DFT results

r2SCAN+rVV10 predicts that the (0001) surface of Y3Zr2N4 (P-3m1) (ending in Y over N and Zr) has an outer atoms move out from slab middle (Y) of -0.02 Å.
r²SCAN gives the (100) surface of MgHf2Pt2 (P4/mbm) (ending in half a plane of Mg over Pt) an outer atoms move out from slab middle (Mg) of -0.23 Å.
r2SCAN+rVV10 predicts that the (100) face of sulvanite-type copper vanadium telluride (P4̄3m) (top layer half a layer of Cu, then 2 Te) has an outer atoms move out from slab middle (Cu) of -0.36 Å.
r²SCAN predicts that the (101̄0) face of barium cadmium tantalate (Ba₃CdTa₂O₉) (P3̄m1) (top layer half a layer of BaCdO, then 2 O) has an outer atoms move out from slab middle (O) of -0.39 Å, an outer atoms move out from slab middle (Cd) of -0.39 Å and an outer atoms move out from slab middle (Ba) of -0.12 Å.
r2SCAN+U predicts that the (11̄0) face of FeVO₄·H₂O (P1̄) (top layer H (out of H2O), then OH (out of H2O) and O) has an outer atoms move out from slab middle (H) of -0.02 Å.
r²SCAN predicts that the (100) face of ordered Sc₂Se₀.₅S₂.₅ (C2/m) (top layer Sc, then 2 S) has an outer atoms move out from slab middle (Sc) of -0.27 Å.
r²SCAN gives the (110) surface of Bi2P4O13 (C2/c) (ending in 2 O over Bi2O4) an outer atoms move out from slab middle (O) of 0.09 Å.
r2SCAN+rVV10 gives the (0001) surface of HfMo2O8 (P-3m1) (ending in O over Mo) an outer atoms move out from slab middle (O) of 0.02 Å.